Computed values

## HCOOH(ads) → HCO(ads) + OH(ads) on Ru(0001) at an acac precoverage of 2.5 nm⁻², 1.59 nm² cell, acac: acetylacetonate
harmonic transition-state theory on optB88-vdW//rev-vdW-DF2 results
remark: the same calculation in rev-vdW-DF2 missed its lab check on clean surfaces' barriers
log10 of the forward rate constant in s⁻¹ (200 °C): 12.8
log10 of the forward rate constant in s⁻¹ (300 °C): 12.9
log10 of the forward rate constant in s⁻¹ (400 °C): 13.0